First-principles data

amorphous In-Ga-Zn oxide (In:Ga:Zn = 4:2:3), In atom (bonded to 5 O; 3.39 Å from the defect) at interstitial H (charge +1; as a hydroxyl; nearest metals Zn at 2.4 Å, In at 2.4 Å, In at 2.7 Å, In at 2.8 Å and In at 3.0 Å) by LAK on r2SCAN geometries (remark: such values missed their lab check, which had only other elements; a learned potential made the glass) -> ¹¹⁵In C_Q -95 MHz
amorphous In-Ga-Zn oxide (In:Ga:Zn = 1:1:2), O atom (bonded to 2 In, 1 Ga and 1 Zn; 3.39 Å from the defect) at an O vacancy holding one H (charge +1; as H on metal; the missing O was bonded to 2 In and 2 Zn; nearest metals Zn at 1.9 Å, In at 2.1 Å, In at 2.5 Å, Zn at 3.0 Å and Ga at 3.4 Å) by HSE06 on r2SCAN geometries (remark: such values missed their lab check; a learned potential made the glass; the sign means little, as η is near 1) -> C_Q (e²qQ/h) of ¹⁷O -2.10 MHz
Ge–Ge bond scission by HF2⁻ in water for the germanium model cluster GeH2F–GeH3, extra explicit waters: 3, etchant: 1 M, mechanism: associative by ωB97M-V/SMD//B3LYP-D4 (remark: this method missed its lab check) -> Gibbs free energy of the reactant complex relative to the separated reactants at 25 °C 28.5 kJ mol⁻¹, free-energy difference at 25 °C (first intermediate, an adduct, minus separated reactants) 27.5 kJ mol⁻¹, Gibbs energy of the second transition state relative to the separated reactants (Ge-F forms, Ge-Ge breaks and H transfer, 25 °C) 130.2 kJ/mol, free energy of intermediate 2, with the bond cleaved and a new group on the centre, relative to the isolated reactants at 25 °C 118.8 kJ mol⁻¹, ΔG(TS3, H transfer) vs. separated reactants at 25 °C 121.2 kJ mol⁻¹, Gibbs energy ΔG of the post-reactive complex relative to the reactants at infinite separation (25 °C) -4.0 kJ mol⁻¹
hydroxylated (-111) face of monoclinic-phase HfO2 with singly coordinated OH at 2.3 nm⁻² and bridging OH at 2.3 nm⁻², band of the skeletal bend at C bonded to C and three F (mixed with the skeletal bend at C bonded to C and two O; antisymmetric C-F stretch of CF bonded to C and two F; the 2nd highest in wavenumber of 4 such; one mode per cell) at the reacting site after the step OH* + CF3COOH → O2CCF3* + H2O, cell covering 1.3 square nanometres by rev-vdW-DF2 (remark: such values missed their lab check in r2SCAN+rVV10; the product may have lower forms) -> harmonic frequency 594 1/cm
an isolated pair of neutral P and Sb atoms, lowest electronic state found, relative to the separate atoms by scalar-relativistic ωB97M-V (remark: not checked against measurements) -> interaction energy at a separation of 1.3 Å 36.60 eV, interaction energy at a separation of 1.4 Å 23.21 eV, interaction energy at a separation of 1.5 Å 13.72 eV, interaction energy at a separation of 1.6 Å 7.133 eV, interaction energy at a separation of 1.8 Å -0.219 eV, interaction energy at a separation of 2 Å -2.975 eV
clean (0001) facet of Ru, reaction Ru(tmm)(CO)3 → Ru(tmm)(CO)2* + CO* (Ru(tmm)(CO)3 = tricarbonyl(trimethylenemethane)ruthenium) at a full inhibitor layer of pentanenitrile (bound by BuCN → C5H8N* + ½ H2; 2.5 per nm²), cell footprint 1.57 nm² by rev-vdW-DF2//r2SCAN+rVV10 (remark: not checked against measurements; from a constrained structure, not a true saddle; the inhibitors move aside, over an unknown barrier; the top may be a constrained point on the way into the layer) -> ΔETS (vs. separated reactants) 0.61 eV, ΔETS, inhibited minus uninhibited surface, each at its best site 3.95 eV
dissociation of adsorbed HCl into adsorbed Cl and H on the Al-terminated γ-TiAl(110) surface by optB88-vdW//rev-vdW-DF2 (remark: not checked against measurements) -> reaction energy with each species adsorbed separately -1.68 eV
amorphous In-Ga-Zn-O (In:Ga:Zn = 5:1:3), Zn atom (bonded to 4 O; 3.84 Å from the defect) at interstitial H (charge +1; as a hydroxyl; nearest metals Zn at 2.3 Å, In at 2.6 Å, In at 2.7 Å, In at 2.8 Å and In at 2.9 Å) by DFT-r2SCAN (remark: not checked against measurements; a learned potential made the glass; without the cell's charged background, about 0.2 eV higher per unit of positive charge; with the core hole its sign may differ) -> ΔEB(Zn 1s, initial state) with respect to the pristine-film Zn average 0.22 eV, defect-induced initial-state shift in the Zn 1s binding energy of the same atom -0.01 eV
an O vacancy near the interface of amorphous HfO2 on monolayer WS2, 5.2 Å into the amorphous HfO2 from interface 1, at a site bonded to 4 Hf by HISS (remark: one site in one model; one charge is only metastable; includes a wider rearrangement of the stack; not converged with the cell's size; a lower structure may be missing; the same calculation in HSE06 missed its lab check) -> (+2/+1) charge transition level above the VBM of monolayer WS2 4.07 eV, (+2/0) charge transition level above the VBM of monolayer WS2 3.20 eV
gaseous SiCl3(OMe), name: trichloro(methoxy)silane by ωB97M-V//ωB97X-D3(BJ) -> O 2p character of the vertically ionized orbital 54 %, Cl 3p character of the vertically ionized orbital 29 %, H 1s character of the vertically ionized orbital 10 %, C 2p character of the vertically ionized orbital 6 %, rms radius of the orbital vacated by ionization without geometry relaxation 1.9 Å
gaseous HfCpMe2, name: (cyclopentadienyl)dimethylhafnium by ωB97M-V//ωB97X-D3(BJ) (remark: not checked against measurements) -> ionisation energy (vertical) 6.16 eV, adiabatic ionization potential 5.93 eV, electron affinity (vertical) 0.15 eV, adiabatic electron affinity (AEA) 0.25 eV, vertical detachment energy of the anion 0.30 eV
C (Fd-3m, No. 227), substitutional As on the C site at the Lomer dislocation core, Burgers vector 1/2⟨110⟩, line along ⟨110⟩, glide plane (001), core structure: 5/7 ring, one defect per 10.1 Å of line by HSE06 on r2SCAN geometries (remark: the same calculation in r2SCAN missed its lab check in Si; the crystal between the cell's cores is strongly sheared) -> dislocation binding energy of the defect with charge +1, positive if attractive 4.99 eV, dislocation binding energy of the defect with charge 0, positive if attractive 7.25 eV
O-site vacancy in an amorphous InGaZnO4 model cooled at 3 K/ps by DD-PBE0 (remark: a learned potential made the glass; not checked against measurements; leaves out sites that trap nothing; some of its traps are shallow in r2SCAN, and may ionise in a larger cell) -> σ of ε(+2/0) over sites 0.45 eV, standard deviation of the (+2/0) charge transition level over sites, after any downhill hop in each charge state 0.34 eV, σ of ε(+2/0) over sites, both charges on the same site 0.40 eV
the gas-phase dissociative electron attachment e⁻ + ScCl3(OH2) → ScCl2(OH2) + Cl⁻ by PBE0-D3(BJ)//ωB97X-D3(BJ) (remark: not checked against measurements) -> thermodynamic threshold energy at 0 K 1.62 eV
gaseous Mo(CO)2(PMe3), name: dicarbonyl(trimethylphosphine)molybdenum by ωB97X-D3(BJ) -> Hirshfeld partial charge on molybdenum 0.35 e, stockholder (Hirshfeld) charge on each carbon monoxide ligand -0.26 e, Hirshfeld charge on the trimethylphosphine ligand 0.17 e
HfZrO4 (Pc), Ga on Hf's site next to interstitial H, polar orthorhombic phase, Hf and Zr in alternate (001) planes, charge 0 by DFT-r2SCAN (remark: such values missed their lab check) -> initial-state chemical shift of the oxygen 1s binding energy for one atom 1.2 Å from the centre of the defect, referenced to the perfect lattice 1.33 eV, initial-state O 1s ΔBE referenced to the defect-free host (1 atom, distance to defect center 2.1 Å, algebraic minimum over 2 nonequivalent sites at that distance) -0.36 eV, initial-state O 1s core-level binding energy shift relative to the pristine crystal for an atom 2.1 Å from the defect center (higher value of 2 inequivalent site types at that distance) -0.08 eV, initial-state O 1s ΔBE referenced to the defect-free host (1 atom, distance to defect center 2.5 Å, algebraic minimum over 2 nonequivalent sites at that distance) -0.17 eV, initial-state O 1s core-level binding energy shift relative to the pristine crystal for an atom 2.5 Å from the defect center (higher value of 2 inequivalent site types at that distance) -0.05 eV, initial-state chemical shift of the oxygen 1s binding energy for one atom 2.6 Å from the centre of the defect, referenced to the perfect lattice 0.00 eV
β-Si3N4(0001) with surface group densities of 6.0 nm⁻² for OH and 6.0 nm⁻² for NH, etch step (*N)2(*NH)Si(OH) + H2O(g) → (*N)(*NH)Si(OH)2 + *NH (H2O breaking the Si-N back bond (to *N)), computational cell spanning 1.50 nm² in the surface plane by RPBE//r2SCAN+rVV10 (remark: not checked against measurements; the surface is metastable, as it has a lower form) -> reactant adsorption energy (negative if bound) -0.23 eV, product energy relative to the separated reactants 1.38 eV, reaction energy from separated reactants to product at the most favorable site found 0.43 eV
gaseous YF, name: yttrium monofluoride by binary-encounter-Bethe (BEB) theory on Hartree-Fock orbitals with an ωB97M-V threshold (remark: not checked against measurements; Hartree-Fock's electronic state may differ from DFT's) -> maximum total electron ionization cross section σ_max 6.46 Å², electron energy at the ionization cross section maximum 52 eV
dissociative electron capture by gaseous SiFClBr2 to give SiClBr2 + F⁻ by B2GP-PLYP-D3(BJ)//ωB97X-D3(BJ) (remark: not checked against measurements) -> thermodynamic threshold energy at 0 K 3.03 eV
ferroelectric orthorhombic (Pca2_1) HfO2 (001) film sandwiched between short-circuited NiO2-terminated LaNiO3(001) electrodes, 8 cation planes thick, cubic perovskite LaNiO3 strained to fit the film, abrupt single-domain model, polarization counted from cubic fluorite, at the interface that the polarization points toward by r2SCAN+rVV10 (remark: not checked against measurements; the electrode is strained by up to 6.6%; an electrode reconstructed) -> interfacial separation (outermost film cations to first electrode plane) 1.83 Å, rumpling of the electrode's first atomic plane 0.71 Å, electrode Bader charge (half nearest the interface) -3.93 e/nm², average Bader charge of the film's outermost O atoms -1.14 e, maximum protrusion of film oxygen beyond the film's outermost cations 0.14 Å
gaseous TaO(NH2)3⁻, doublet, anion of: triamidooxotantalum by ωB97X-D3(BJ) (remark: the ion is at best metastable) -> Ta–O distance 1.768 Å, shortest distance from the central tantalum atom to a ligand nitrogen atom 2.050 Å, longest Ta(center)–N(ligand) distance 2.081 Å, smallest N–Ta–N bond angle 83 deg, maximum N-Ta-N angle 116 deg, smallest ∠(N–Ta–O) 109 deg
amorphous In-Ga-Zn-O (In:Ga:Zn = 1:3:6), Ga atom (bonded to 4 O; 2.73 Å from the defect) (the higher in shift of 2 such) at an O vacancy holding two H (charge +2; as one H on metal and a hydroxyl; the missing O was bonded to 1 Ga and 3 Zn; nearest metals Ga at 1.7 Å, Zn at 2.0 Å, Zn at 2.1 Å, Zn at 2.4 Å and Ga at 3.3 Å) by DFT-r2SCAN (remark: not checked against measurements; a learned potential made the glass; includes a lasting rearrangement of the glass; without the cell's charged background, about 0.2 eV higher per unit of positive charge; with the core hole its sign may differ) -> ΔEB(Ga 1s, initial state) with respect to the pristine-film Ga average 0.45 eV, defect-induced initial-state shift in the Ga 1s binding energy of the same atom 0.07 eV
Al3Zr (Pm-3m), randomly placed Al atoms on Zr sites, 5.8 per 100 lattice sites, or 23% of the Zr sites by DFT-PBEsol -> crystal density 3.87 g/cm^3, ΔV/V0 vs. the defect-free crystal with equal site count (uncertainty ≥ 0.5 percentage points) -0.2 %
AlMe3 adsorbed on hydroxylated bixbyite In2O3(111), with 3.4 bridging OH per nm², non-dissociative adsorption, θ = 0.56 nm⁻² by RPA+rSE@PBEsol//r2SCAN+rVV10 (remark: not checked against measurements; counts from the monomer, though the vapour can be largely dimers; at best metastable, as a reacted form is lower in r2SCAN+rVV10) -> binding energy to the surface (negative if bound) -2.00 eV
(101) face of α-cristobalite (SiO2) bearing 4.9 NH2 groups per square nanometer, reaction BuSH → SBu* + H* (by S-H scission, opening one of the surface's Si-O bonds; BuSH = butanethiol), cell footprint 1.63 nm² by rev-vdW-DF2//r2SCAN+rVV10 (remark: r2SCAN+rVV10 missed its lab check on barriers; the slab has a lower form; the surface is metastable, as it has a lower form) -> activation energy Ea referenced to the adsorbed state 1.92 eV, ΔETS (vs. separated reactants) 1.32 eV
P63mc ZnO containing 1.2×10²¹ cm⁻³ of Si_Zn substitutional defects (2.78% of Zn sites), regularly spaced neutral dopants, constrained to the pristine r2SCAN cell, no SO coupling by HSE06 on r2SCAN geometries (remark: not checked against measurements) -> impurity potential seen by electrons 1.05 eV from EC at a crystal momentum transfer of 0.60 Å⁻¹ (rms matrix element × V_cell) 52 eV Å³
the aqueous oxidation of the Si-H bond of Si(GeH3)(OH)2-H (a cluster model of SiGe) by HO2⁻, 3 further explicit waters, etchant at 1 mol/L, multistep oxidation by PBE0-D3(BJ)/SMD//B3LYP-D4 (remark: this method missed its lab check; the change with temperature is unreliable) -> log10(k_Eyring/s⁻¹) per bond at 80 °C with 1 mol/L etchant 5.2
CH2NH(ads) → CH2N(ads) + H(ads) on RhAl(110) with mixed Al/Rh termination by harmonic transition-state theory on r2SCAN+rVV10//rev-vdW-DF2 (remark: the same calculation in rev-vdW-DF2 missed its lab check on barriers) -> log10(k1/s⁻¹), forward step, T = 200 °C 6.1, log10(k1/s⁻¹), forward step, T = 300 °C 7.4, log10(k1/s⁻¹), forward step, T = 400 °C 8.3, log10 of the backward rate constant in site⁻¹ s⁻¹ at 300 °C and unit coverages 2.0, log10 of the reaction probability per incident gas molecule at 300 °C 0.0
structure with 4 atomic layers of bcc tungsten (110) sandwiched between fcc rhodium (111) leads, stack listed bottom to top, 6:5:6 surface unit cells, maximum strain 2.6%, twist between close-packed rows of successive crystals 19° then 19°, leads twinned by DFT-r2SCAN (remark: this method missed its lab check; an idealized interface; it has moments that may be an artifact) -> adhesion energy between the tungsten layer and the upper rhodium 5.28 J m⁻²
Pt_3 on hydroxylated α-Al2O3(0001) (15.3 bridging OH nm⁻²), best structure from the search, no reaction with the substrate by r2SCAN+rVV10 (remark: this method missed its lab check) -> Eb = [n E_adatom/slab − E_cluster/slab − (n − 1) E_slab]/n 1.35 eV, adatom detachment energy (one atom, final state an isolated adatom) 2.24 eV, energy per metal atom referenced to the bulk phase of the metal 2.77 eV, Eb/n relative to isolated gas-phase atoms (positive = bound) 3.34 eV
reaction 4 Zn(C2H5)2(g) + MoI4(g) → Mo(s) + 4 Zn(C2H5)I(g) + 4 C2H4(g) + 2 H2(g) by ωB97M-V with measured sublimation enthalpies (remark: this method missed its lab check) -> ΔrH(298 K) -2.08 eV
tetragonal (P42/nmc) phase of ZrO2 doped with Mn on 9.38% of cation sites, with 4.69% of the O sites vacant for charge compensation, fully relaxed, single Zr29Mn3O61 SQS by r2SCAN+rVV10 (remark: an electronic state is unsure) -> crystal density 5.915 g/cm^3, effective phonon frequency of the polar modes 224 1/cm